Computed values

1. loss of a C atom from CNH2* to the Al-terminated Ni2Al3(10-11) surface, leaving NH2* + C*: optB88-vdW//rev-vdW-DF2 (remark: the same calculation in rev-vdW-DF2 missed its lab check) activation energy from the adsorbed reactant 0.55 eV
2. ZnO (zinc oxide), indium replacing zinc adjacent to silver replacing zinc (In_Zn–Ag_Zn), charge +1, spin 1/2, about C1 symmetry, nucleus: O with 3 Zn at 1.94 to 1.99 Å and 1 Ag at 2.06 Å, 2.06 Å from the atom with the most spin: HSE06 ¹⁷O A_iso -21.9 MHz, anisotropic ¹⁷O hyperfine coupling constant b (A∥ = a + 2b) -25.7 MHz, electric quadrupole interaction constant eQV_zz/h of O-17 -2.12 MHz, quadrupolar asymmetry parameter ηQ 0.36, spin density integrated over the atom's Voronoi cell 0.152 electrons, net s-electron spin within the atom's projector augmented-wave sphere 0.004 electrons
3. m-ZrO2(-111) surface, adsorbate-free, reaction AlMe2(OiPr) → AlMe(OiPr)* + Me* (dissociative adsorption), 1.33 nm² cell: RPBE//r2SCAN+rVV10 (remark: r2SCAN+rVV10 missed its lab check on barriers) reaction barrier with respect to the adsorbed initial state 0.84 eV, saddle-point energy relative to the reactant asymptote -0.50 eV, reverse activation energy 0.30 eV
4. amorphous InGaZnO4 of low density (5.24 g/cm³), O vacancy holding one H (charge 0; as H on metal; the missing O was bonded to 2 In and 2 Zn; nearest metals Zn at 1.8 Å, Zn at 2.0 Å, Ga at 3.3 Å, In at 3.3 Å and In at 3.4 Å): r2SCAN (remark: not checked against measurements; a learned potential made the glass; it may ionize in a larger cell; this form is never the stable one in HSE06) root-mean-square width of the entire electron spin resonance spectrum arising from indium, gallium and hydrogen hyperfine interactions 533.3 mT, square root of the second central moment of the full EPR spectrum due to In, Ga and H hyperfine interactions without the nucleus contributing most 23.6 mT, spin participation number divided by the number of atoms in the cell (N ≈ 170) 0.033
5. β-phase ZrF4(100), ligand transfer F* + CH3COOH → CH3COO* + HF, which hands CH3COO to a top Zr atom (originally bonded to 6 F), 1.54 nm² cell: RPBE//r2SCAN+rVV10 (remark: not checked against measurements) E_ads of the reactant prior to reaction (more negative = stronger binding) -0.53 eV, E(adsorbed products) − E(separated reactants) 0.89 eV, overall reaction energy for the lowest-energy surface structure found, separated reactants to separated products 0.21 eV
6. 2H-MoS2 (P63/mmc), O on S's site next to Ti on Mo's site, 2H polytype, at the measured lattice, charge -1, Cs symmetry, local vibrational mode: the 2nd highest of 3: HSE06 (remark: may lie within the host's longitudinal optical band) mode frequency (harmonic) 498 cm^-1
7. a-WO3, one N2 molecule, at one cell's bottleneck, centred 2.89 Å from the nearest atom of the undisturbed glass, closest contact N to O 3.00 Å: PBE0-D3(BJ) on r2SCAN+rVV10 geometries (remark: not checked against measurements; a learned potential made the glass; its cells are open ones, with large voids; what the saddle joins is unconfirmed; a lower path may be missing; the top is approximate, as no saddle converged) ETS − E_gas for permeation (TS: highest point of the easiest path through the glass, gas: free-gas reference state) -0.16 eV
8. aqueous cleavage of the Si-Ge bond of Si(OH)2-Ge on an edge of a ten-atom cage cut from silicon and capped with H, as on a (100) face, with Si elsewhere (a cluster model of SiGe) by water, 3 further explicit waters, in pure water, associative path: ωB97M-V/SMD//B3LYP-D4 (remark: this method missed its lab check) electronic energy of the post-reaction complex with respect to the separated reactants -105.3 kJ mol⁻¹
9. a 5-atom Zn cluster on bare Ge(100), with buckled dimers (p(2×2)), lowest form found, unreacted with the surface: PBEsol (remark: the same calculation in r2SCAN+rVV10 missed its lab check) binding energy per atom relative to isolated adatoms (positive = bound) 0.33 eV, ΔE per atom relative to bulk metal 0.18 eV, per-atom atomisation energy of the adsorbed cluster into gas-phase atoms, leaving the clean slab 1.40 eV, splitting energy into 3-atom + 2-atom adsorbed clusters 0.53 eV
10. HF2⁻-mediated Ti–O bond scission in the TiO2 model cluster Ti(OH)3-OTi(OH)3 in water, 4 further explicit waters, etchant at 1 mol/L, a path on which the metal first binds the new group: B3LYP-D4/C-PCM (remark: this method missed its lab check; the metal has fewer neighbors than in many solids, so may react far more easily than its film; the metal may hold too few waters; ωB97M-V's barriers on metals are below measured ones; forms with a further bridge, which can be much lower, were left out) Gibbs free energy rise ΔG (25 °C, between the two barrier-defining points of ωB97M-V) 38.2 kJ mol⁻¹
11. beta-Ga2O3 (C2/m), Sn on Ga's site next to Zn on Ga's site, in its lowest form at each charge: r2SCAN (remark: the pair may not be bound; the supercell may bias an open shell's anisotropy; not checked against measurements) strain derivative of the defect formation energy, dE_f/dε, for biaxial tension in the (001) plane, q = +2, EF at the VBM -187 meV/%, strain coefficient of the formation energy for uniaxial stress along [100], tension positive, charge state q = +2, EF = VBM -46 meV/%
12. SiO2 on the basal planes of 4H-SiC, O atom (bonded to 1 H at 1.02 Å and 2 Si at 1.76 to 1.81 Å; bonded to the added H; 2.7 Å into the amorphous SiO2 from the interface at the Si face (0001) of 4H-SiC) at an O vacancy with added 2 H (charge +2; 1.2 Å into the amorphous SiO2 from the interface at the Si face (0001) of 4H-SiC) in a stack: PBEsol ΔSCF on HSE06 geometries (remark: atoms' shifts narrowly missed their lab check; one small model of the interface; the passivant doesn't stay bonded at the defect) O 1s chemical shift relative to the same atom in the absence of the defect 2.64 eV, initial-state term of ΔEB(O 1s) relative to the same atom in the defect-free model 2.98 eV, final-state term of ΔEB(O 1s) relative to the same atom in the defect-free model -0.34 eV
13. C (Fd-3m), vacancy of C next to a vacancy of C, net spin 0 μB at charge +2 and 1 μB at charge +1: HISS (remark: such values missed their lab check) photon energy of vertical emission on electron capture at charge +2, if radiative 5.70 eV, vertical optical ionization energy, electron to the conduction band, initial charge state +1 5.95 eV, vertical luminescence energy for valence-band hole capture, initial defect charge +1 0.07 eV, vertical optical ionization energy, hole to the valence band, initial charge state +2 0.32 eV
14. S on N's site with added H near the interface of Al2O3 on GaN(0001), 4.1 Å into the GaN from interface 1, the Ga face, (0001), of GaN against Al2O3: r2SCAN (remark: one site in one model; its depth differs with its charge; not checked against measurements) E_bind(H) (relative to the isolated atom, εF at the VBM of GaN, positive if exothermic) 3.02 eV, energy released on binding a free H atom with the Fermi level in the middle of the GaN band gap 1.84 eV
15. the gas-phase ligand exchange PtHF5 + SiH4 → PtH2F4 + SiH3F: ωB97X-D3(BJ) r(Si-H) for the reacting bond of reactant 2 1.48 Å, BO_Mayer(Si–H) of the reacting bond in reactant 2 0.96, silicon partial charge in reactant 2 (Hirshfeld scheme) 0.29 e
16. AlN(10-10) surface with one NH2 on every surface Al atom and one H on every surface N atom, etch step *Al + *NH2 + HF(g) + NH3(g) → *Al-F + NH3(g) + NH3(g) (HF turning NH2 into NH3, with NH3 as the proton's relay), 0.93 nm² cell: HSE06-D3(BJ)//r2SCAN+rVV10 (remark: not checked against measurements; a barrierless path may exist; a higher saddle may lie on the way; the saddle covers only a later part of the step) barrier height above the first point on the reaction path 0.44 eV, saddle-point energy relative to the separated-reactant asymptote -0.93 eV